crystal; space group; system; method; remark; result
ZnBiS₂I; C2/m; -; HSE06; -; calculated band gap 2.56 eV
Y₄O; Pm-3m; -; PBEsol; -; volume 23.2 Å³ per atom
SrZrO₂Te; P4mm; -; HSE06; doubtful; hole mass (harmonic mean over directions) 0.744 m_e
BaSr2CaPd; P4/mmm; -; PBEsol; -; "density of states within about 0.2 eV of the Fermi level 0.827 states/eV per atom; shear modulus (Hill average) 11.26 GPa; Young's modulus (Hill average) 28.81 GPa; elastic constant C11 41.83 GPa; elastic constant C12 10.79 GPa; elastic constant C13 12.98 GPa"
Li₂SnO₃ (lithium metastannate); Cmmm; -; r²SCAN; -; formation energy -2.06 eV per atom
MgBe₂S₃; Cc; -; PBEsol; -; formation energy -1.15 eV per atom
Ga7P3As3Sb; R3m; +1.2% uniaxial strain along [0001]; r²SCAN; -; lowest optical phonon at the zone centre (negative if imaginary) 35.66 cm⁻¹
Y₅Mg; P-6m2; -; r²SCAN+SOC; -; volume 32.2 Å³ per atom